With PBEsol, we obtain for MgZnSn2O6 (Pm) (1 + 1 superlattice) a theoretical band gap of 0.43 eV.
With vdW-DF-C09, we obtain for a two-dimensional crystal of MoSSe (double layer, 180° relative rotation, S facing a hollow of the other layer) (remark: doubtful) a VBM depth below vacuum of 4.71 eV.
Calculations on intermetallic Ni2Cu2AlIn (P3m1, trigonal) (2/2 superlattice) with PW91 yield a mean density of states in a window of roughly ±0.4 eV centred on EF of 0.634 states/eV per atom.
Calculations on ordered Hf0.5Zr0.5S2 (P-3m1, trigonal) (3/3 superlattice) with PBE+D3(BJ) yield a theoretical band gap of 0.69 eV.
Calculations on a two-dimensional crystal of GaInSSe with PBE+D3(BJ) (remark: doubtful) yield a VBM depth below vacuum of 6.39 eV.
Calculations on NiMn (P-6m2) with PW91 (remark: doubtful) yield a mean density of states in a window of roughly ±0.4 eV centred on EF of 1.579 states/eV per atom.
Calculations on a two-dimensional crystal of tungsten sulfide WS2 (double layer, 180° relative rotation, S facing a hollow of the other layer) with LDA yield a VBM depth below vacuum of 5.20 eV.
Calculations on Na2Cs2TeS (P2_1/m, monoclinic) (2/2 superlattice) with PBE yield a mean atomic volume of 36.2 Å^3/atom.
Calculations on the magnesium tin oxide MgSnO3 (Cm, monoclinic) with PBEsol yield a theoretical band gap of 1.72 eV. When MgSnO3 (phase not stated) is measured, the optical gap is 3.38 eV (film, direct allowed, spray-deposited from 1:1 Mg:Sn solution, annealed at 500 C, Tauc plot).
With PBE, we obtain for ScGaInN3 (Pm) (1 + 1 superlattice) (remark: doubtful) a direction-averaged hole mass mh (harmonic mean) of 0.743 m_0.
Calculations on Zn2HgCdSe2Te2 (Pm, monoclinic) (1/1 superlattice) with PBEsol yield a density of 6.328 g/cm³, a mean NN distance of 2.535 Å, a cell length a of 7.434 Å, a b-axis length of 4.308 Å, a c-axis length of 7.448 Å and a lattice angle β of the conventional cell of 109.5 degrees.
With PBEsol, we obtain for GaBP2 (P3m1, trigonal) (remark: doubtful: the gap is so narrow that the bands may be inverted) a CBM effective mass of 0.32 m_0.